Simulation summary

With DFT (PBE), we obtain for L12 Pd3Au(111) surface (d_slab = 4.5 Å) a calculated energy gap of 0.00 eV.
With SCAN, we obtain for a neutral Mo-on-Te antisite (site 4 of 4) in Mo3ReTe8 (Pmm2) (24-atom cell, from the pure elements) (remark: doubtful: it includes the strain energy of another functional's geometry) an energy of formation of 4.28 eV.
Calculations on titanium orthosilicate (P2) with DFT-LDA yield a formation energy per atom of -3.10 eV atom⁻¹.
With DFT (PBE), we obtain for a neutral O vacancy (site 1 of 2) in NbO2 (I41/a) (24-atom cell, O-rich) an energy of formation of 5.72 eV.
Calculations on SrSnP(100) surface (P4/nmm) (d_slab = 4.3 Å) with r2SCAN meta-GGA yield a density of states N(E) averaged over approximately EF ± 0.2 eV of 0.311 states/eV per atom.
With WC, we obtain for In2Ga2SbP3 (Cmm2) an atomic volume of 24.8 Å^3/atom.
With SCAN, we obtain for YSc4AlN6 (C2/m) (remark: doubtful: it includes the strain energy of another functional's geometry) an excess enthalpy over a mechanical mixture of C2/m YSc5N6 and C2/m YAl5N6 of 62.92 meV/atom.
In experiments on NbN (phase not stated), the work function is 3.92 eV. Calculations on anti-NiAs-type niobium mononitride(11-20) surface (d_slab = 10.4 Å) with DFT (PBE) yield a work function φ of 3.87 eV.
Calculations on ScRuP (P-62m) with DFT (PBEsol) yield a density of states N(E) averaged over approximately EF ± 0.4 eV of 0.384 states/eV per atom.
With r2SCAN meta-GGA, we obtain for AlGaCuO4 (Cm) (remark: doubtful) a density of states N(E) averaged over approximately EF ± 0.4 eV of 0.333 states/eV per atom.
With DFT (PBEsol), we obtain for a free-standing 2D crystal of SnGeSb4Te8 (Cm) (2-layer stack) (remark: doubtful) a work function φ of 4.19 eV.
Calculations on a neutral vacancy on the S sublattice (V_S) (site 3 of 3) in Mo2S3Te (P3m1) (supercell size: 24 atoms) with r2SCAN meta-GGA yield a calculated energy of the lowest unoccupied state relative to the highest occupied state of 0.000 eV.